First-principles data

Within r2SCAN-D4//ωB97X-D3(BJ), the gas-phase dissociation GeH2(NMe2) → GeH(NMe2) + H (remark: not checked against measurements) is found to have an energy required to break the bond at T = 0 K of 1.81 eV.

the TiF + OH dissociation channel of the isolated TiF(OH) molecule was studied in PBE0-D3(BJ)//ωB97X-D3(BJ) (remark: not checked against measurements), where its energy required to break the bond at T = 0 K equals 5.07 eV.

Within B2GP-PLYP-D3(BJ)//ωB97X-D3(BJ), the gas-phase dissociation Hdmpd → CH3C(CH)CH3 + CH3CCH2 (parent molecule: 2,4-dimethyl-1,3-pentadiene) (remark: not checked against measurements) is found to have an energy required to break the bond at T = 0 K of 4.69 eV.

Within ωB97M-V//ωB97X-D3(BJ), the gas-phase dissociation RhCp(CO)2 → RhCp(CO) + CO (remark: not checked against measurements; far from the other functionals; a ground state's spin is unsure) is found to have an energy required to break the bond at T = 0 K of 2.13 eV.

the gas-phase dissociation GeH(OMe)3 → Ge(OMe)3 + H was studied in B2GP-PLYP-D3(BJ)//ωB97X-D3(BJ) (remark: not checked against measurements), where its energy required to break the bond at T = 0 K equals 3.43 eV.

the gas-phase dissociation FeCpCl(CO)2 → FeCpCl(CO) + CO was studied in r2SCAN-D4//ωB97X-D3(BJ) (remark: not checked against measurements; a ground state's spin is unsure), where its energy required to break the bond at T = 0 K equals 1.47 eV.

Within B2GP-PLYP-D3(BJ)//ωB97X-D3(BJ), the gas-phase dissociation AlCpCl → AlCl + Cp (remark: not checked against measurements) is found to have an energy required to break the bond at T = 0 K of 1.60 eV.

the removal of one bromine atom from an isolated VO2Br molecule to leave VO2 was studied in r2SCAN-D4//ωB97X-D3(BJ) (remark: not checked against measurements), where its energy required to break the bond at T = 0 K equals 3.87 eV.

Within ωB97M-V//ωB97X-D3(BJ), the removal of one bromine atom from an isolated CF2ClBr molecule to leave CF2Cl (remark: not checked against measurements) is found to have an energy required to break the bond at T = 0 K of 2.74 eV.

Within B2GP-PLYP-D3(BJ)//ωB97X-D3(BJ), the removal of one nitrogen atom from an isolated N2O molecule to leave NO (parent molecule: nitrous oxide) (remark: not checked against measurements) is found to have an energy required to break the bond at T = 0 K of 4.95 eV.

Within B2GP-PLYP-D3(BJ)//ωB97X-D3(BJ), the gas-phase dissociation Mo(O)EtCl → MoOCl + C2H5 (remark: not checked against measurements; a ground state's spin is unsure) is found to have an energy required to break the bond at T = 0 K of 2.73 eV.

the gas-phase dissociation Zn(EtCp)2 → Zn(EtCp) + EtCp was studied in B2GP-PLYP-D3(BJ)//ωB97X-D3(BJ) (remark: not checked against measurements), where its energy required to break the bond at T = 0 K equals 2.61 eV.

the MoO2 + NH2 dissociation channel of the isolated MoO2(NH2) molecule was studied in PBE0-D3(BJ)//ωB97X-D3(BJ) (remark: not checked against measurements), where its energy required to break the bond at T = 0 K equals 4.13 eV.

Within B2GP-PLYP-D3(BJ)//ωB97X-D3(BJ), the Fe(CO)4 + PH3 dissociation channel of the isolated Fe(CO)4(PH3) molecule (remark: not checked against measurements; the double hybrid and the other functionals disagree; a ground state's spin is unsure; spin-contaminated) is found to have an energy required to break the bond at T = 0 K of 3.22 eV.

bond scission in a free Se(SiH3) molecule yielding Se and SiH3 was studied in B2GP-PLYP-D3(BJ)//ωB97X-D3(BJ) (remark: not checked against measurements), where its energy required to break the bond at T = 0 K equals 3.12 eV.

the TiCl(NH2)2 + NH2 dissociation channel of the isolated TiCl(NH2)3 molecule was studied in B2GP-PLYP-D3(BJ)//ωB97X-D3(BJ) (remark: not checked against measurements), where its energy required to break the bond at T = 0 K equals 3.66 eV.

Within ωB97M-V//ωB97X-D3(BJ), the gas-phase dissociation RuCpH(CO) → RuCp(CO) + H (remark: not checked against measurements) is found to have an energy required to break the bond at T = 0 K of 2.98 eV.

Within CCSD(T)//ωB97X-D3(BJ), the removal of one chlorine atom from an isolated CHCl molecule to leave CH (remark: not checked against measurements; a ground state's spin is unsure; spin-contaminated) is found to have an energy required to break the bond at T = 0 K of 3.94 eV.

the gas-phase dissociation SrMe → Sr + CH3 was studied in r2SCAN-D4//ωB97X-D3(BJ) (remark: not checked against measurements), where its energy required to break the bond at T = 0 K equals 1.60 eV.

Within PBE0-D3(BJ)//ωB97X-D3(BJ), the gas-phase dissociation AlMe2(PH3) → AlMe(PH3) + CH3 (remark: not checked against measurements) is found to have an energy required to break the bond at T = 0 K of 2.30 eV.

the gas-phase dissociation SiF(NMe2) → Si(NMe2) + F was studied in PBE0-D3(BJ)//ωB97X-D3(BJ) (remark: not checked against measurements), where its energy required to break the bond at T = 0 K equals 6.11 eV.

the gas-phase dissociation Si(GeH3)(OMe)3 → Si(OMe)3 + GeH3 was studied in PBE0-D3(BJ)//ωB97X-D3(BJ) (remark: not checked against measurements), where its energy required to break the bond at T = 0 K equals 3.22 eV.

the removal of one hydrogen atom from an isolated IrH(CO)2 molecule to leave Ir(CO)2 was studied in B2GP-PLYP-D3(BJ)//ωB97X-D3(BJ) (remark: not checked against measurements; includes a large, rough spin-orbit shift), where its energy required to break the bond at T = 0 K equals 2.76 eV.

the IrO2(OH) + OH dissociation channel of the isolated IrO2(OH)2 molecule was studied in PBE0-D3(BJ)//ωB97X-D3(BJ) (remark: not checked against measurements), where its energy required to break the bond at T = 0 K equals 1.72 eV.

Within PBE0-D3(BJ)//ωB97X-D3(BJ), the gas-phase bond fission C2H6 → 2 CH3 (parent molecule: ethane) (remark: not checked against measurements) is found to have an energy required to break the bond at T = 0 K of 3.75 eV.

the gas-phase dissociation ZnH(NH2) → Zn(NH2) + H was studied in CCSD(T)//ωB97X-D3(BJ) (remark: not checked against measurements), where its energy required to break the bond at T = 0 K equals 3.52 eV.

Within PBE0-D3(BJ)//ωB97X-D3(BJ), the gas-phase dissociation AuMe(N2) → Au(N2) + CH3 (remark: not checked against measurements; a ligand is only loosely held, with no true bond) is found to have an energy required to break the bond at T = 0 K of 3.20 eV.

the removal of one oxygen atom from an isolated WO2Br molecule to leave WOBr was studied in CCSD(T)//ωB97X-D3(BJ) (remark: not checked against measurements; some of this molecule's thresholds have a large triples correction), where its energy required to break the bond at T = 0 K equals 7.11 eV.

Within PBE0-D3(BJ)//ωB97X-D3(BJ), the gas-phase dissociation Te(vinyl)2 → Te(vinyl) + C2H3 (remark: not checked against measurements) is found to have an energy required to break the bond at T = 0 K of 2.58 eV.

the gas-phase dissociation SiBr(OMe) → SiBr + OCH3 was studied in CCSD(T)//ωB97X-D3(BJ) (remark: not checked against measurements), where its energy required to break the bond at T = 0 K equals 4.78 eV.

the Nb + Br dissociation channel of the isolated NbBr molecule was studied in PBE0-D3(BJ)//ωB97X-D3(BJ) (remark: not checked against measurements; includes a large, rough spin-orbit shift), where its energy required to break the bond at T = 0 K equals 3.86 eV.

the gas-phase dissociation V(iPr)Cl3 → V(iPr)Cl2 + Cl was studied in ωB97M-V//ωB97X-D3(BJ) (remark: not checked against measurements), where its energy required to break the bond at T = 0 K equals 3.25 eV.